We ran r²SCAN+rVV10 on the band of the O-H stretch of weakly hydrogen-bonded OH bonded to Si (mixed with the O-H stretch of weakly hydrogen-bonded OH bonded to Hf and Si; one mode per cell) at the reacting site after the step O-HfBr3* + H → O-HfBr2* + HBr (earlier: HfBr4 binds at O-H and loses Br as HBr) on OH-terminated α-cristobalite SiO2(101) with 4.9 single Si-OH groups per nm² (1.6 nm² cell) (remark: such values missed their lab check in r2SCAN+rVV10; the product may have lower forms; rough for a hydrogen-bonded group) and found that its ν_anh (Morse estimate) is 3356 cm-1.
When the band of the N-H stretch of weakly hydrogen-bonded NH bonded to Ru and Si (one mode per cell) at the reacting site after the step N-H* + Ru(EtCp)(dmpd) → N-Ru(EtCp)* + Hdmpd (dmpd = 2,4-dimethylpentadienyl) on (0001) face of beta-Si3N4 carrying 6.0 NH2 sites and 6.0 NH sites per nm² (1.5 nm² cell) is calculated with r²SCAN+rVV10 (remark: such values missed their lab check in r2SCAN+rVV10; the product may have lower forms; rough for a hydrogen-bonded group), the ν_anh (Morse estimate) is 3362 cm-1.